DFT results

Crystal  Space group  System  Functional  Surface energy [J/m²]
triclinic K8Ag8Bi7GaCl40 (130)  P-1  -  r²SCAN  0.12
cubic ScHfRh2 (331)  Fm-3m  -  r²SCAN  1.73
tetragonal RhIr4 (121)  I4/m  -  r²SCAN  2.50
V2Rh5Ge  Pbam  (201) surface  r²SCAN  1.95